DFT results

r²SCAN-L gives trigonal Hg3SSe2 [P3m1, no. 156] an E_form of -0.2 eV/atom.
DFT-PBEsol gives tetragonal Ni2LaP2 [I4/mmm, no. 139] (at 7.5 GPa) a c-axis resistivity scaling figure of merit (ρ0λ) of 12.11 10⁻¹⁶ Ω m².
DFT (LDA) gives Ba2Cu2MnO2Se2 [I4/mmm] a DOS near EF (about ±0.2 eV) of 0.394 states/eV per atom, a spin polarisation of the electronic states near the Fermi level of -83.62 % and a maximum spin magnetic moment on a single atom of 3.821 Bohr magnetons.
PET-MAD-S 1.6+D3(BJ) (machine-learned potential) predicts that InBN2 [I-42d] has a GH of 130.6 GPa, a polycrystalline Young's modulus (Hill) of 333.8 GPa, a C11 of 464.7 GPa, a C12 of 176.9 GPa, a C13 of 201.6 GPa and a C33 of 259.5 GPa.
DFT-PBEsol predicts that monoclinic Ag2BaSiS2Te2 [C2, no. 5] has an effective mass of electrons of 0.46 mₑ.
HISS gives tetragonal CGe2Pb5 [I-42m, no. 121] a DOS near EF (about ±0.4 eV) of 0.145 states/eV per atom.
GAM gives tetragonal CuCdLa2 [P4/mmm, no. 123] (on the lattice of La2AgCu) a DOS near EF (about ±0.2 eV) of 1.355 states/eV per atom, an avg. Fermi velocity vF of 2.454 10⁵ m/s, a direction-averaged Drude plasma frequency of 3.391 eV, an in-plane Drude plasma frequency of 3.428 eV, a free-carrier plasma energy in the c direction of 3.316 eV and a bulk resistivity × MFP, directional mean of 13.63 10⁻¹⁶ Ω m².
PET-OMat-S (machine-learned potential) predicts that Ga3Al3As4Sb2 [Cm] has a speed of sound (shear waves, polycrystal) of 2.736 km s⁻¹ and a Debye temperature from elastic constants of 305.9 K.
hybrid DFT (HSE06) gives CaFeBiHfO6 [R3] (remark: not the ground state) a computed VBM–CBM gap of 3.0 eV.
PET-OMat-S (machine-learned potential) predicts that orthorhombic ordered GaAs0.4Sb0.6 [Imm2, no. 44] has a volume of 27 Å3/atom.
r²SCAN+SOC predicts that chalcopyrite silver aluminum telluride (+1.6% uniaxial strain along [110], other dimensions held) has an energy relative to the unstrained structure of 1.781 meV atom⁻¹ and an axial stress under uniaxial loading (tensile positive) of 1.146 GPa.
mBJ predicts that monoclinic SnLi2GeSeS3 [Cm, no. 8] has a hole effective mass (harmonic mean over directions) of 0.662 mₑ.